Calculated properties

r2SCAN+rVV10 predicts that an N atom (in C2H5N; bonded to 2 C, and to Al and Ru of the surface) of reacted Ta(NMe2)5 (split into C8H24N4Ta (on Al and Ru), C2H5N (on Al and Ru) and H (on Ru)) on clean RuAl(110) (areal coverage of 1.00 per square nanometer) (remark: other products may be lower) has a N-C bond length (min) of 1.39 Å, a longest N–C bond of 1.46 Å, a N–Al bond length to the surface of 2.04 Å, a N–Ru bond length to the surface of 2.15 Å and a height h above the top non-H atom of the adsorbate-free slab of 1.8 Å.

r2SCAN+rVV10 predicts that an N atom (in C9H24HfN3; bonded to 2 C and Hf) of the adsorbed product of the step Hf(NEtMe)4 → Hf(NEtMe)3* + NEtMe* on clean TiN(100) (areal coverage of 0.86 per square nanometer) (remark: the product may have lower forms) has a N-C bond length (min) of 1.45 Å, a longest N–C bond of 1.46 Å, a N-Hf bond distance of 2.04 Å and a height h above the top non-H atom of the adsorbate-free slab of 3.3 Å.

r2SCAN+rVV10 predicts that an N atom (bonded to 2 C and Hf, and to Ti of the surface; one of 2 alike) of intact adsorbed Hf(NMe2)4 on bare (001) surface of C54-TiSi<sub>2</sub> (areal coverage of 0.64 per square nanometer) (remark: the thin slab distorts; the surface is metastable, as it has a lower form) has a N-C bond length (min) of 1.47 Å, a longest N–C bond of 1.48 Å, a N-Hf bond distance of 2.35 Å, a N–Ti bond length to the surface of 2.11 Å and a height h above the top non-H atom of the adsorbate-free slab of 2.2 Å.

r2SCAN+rVV10 predicts that an N atom (in C5H15N2Si; bonded to 2 C and Si; one of 2 alike) of the adsorbed product of the step N-H* + SiMe2(NMe2)2 → N-SiMe(NMe2)2* + CH4 on β-Si<sub>3</sub>N<sub>4</sub>(0001) (6.0 NH<sub>2</sub>/nm², 6.0 NH/nm²) (areal coverage of 0.67 per square nanometer) (remark: the product may have lower forms) has a N-C bond length (min) of 1.44 Å, a longest N–C bond of 1.45 Å, a N-Si bond distance of 1.74 Å and a height h above the top non-H atom of the adsorbate-free slab of 2.6 Å.